Within DFT-LDA, LiH2OCl [Pmma] is found to have a formation enthalpy of -1.68 eV per atom. When LiH2OCl (phase not stated) is measured, the formation enthalpy is -170.31 kcal/mol (298 K). Within DFT-LDA, FeGa2Al6 [P-62m] (spins parallel) is found to have a volume of 15.0 Å^3/atom. Within mBEEF, intermetallic EuHg [R-3m] (remark: doubtful: it includes the strain energy of another functional's geometry) is found to have a ΔE relative to the CsCl-type structure of 159.6 meV/atom. CsTiSe2 [C2/c] (-3% biaxial strain in the (100) plane) was studied in HSE (remark: doubtful), where its hole conductivity effective mass (directional harmonic mean) equals 4.761 m₀. Na2BeSnP2 [P3m1] was studied in GGA-PBEsol, where its total (electronic + ionic) dielectric constant equals 14.4. the magnesium cadmium mercury telluride Mg3Cd2HgTe6 [Cm] (+1.5% axial strain in the [100] direction) was studied in GGA-PBEsol, where its theoretical electronic band gap equals 0.93 eV. the silver manganese chloride Ag2MnCl4 [I-4] was studied in LDA+U, where its largest atomic spin magnetic moment equals 4.533 μB. Within rSCAN, InAl3P3Sb [Pmm2] (+1% axial strain in the [001] direction) (remark: doubtful) is found to have a hole conductivity effective mass (directional harmonic mean) of 0.284 m₀.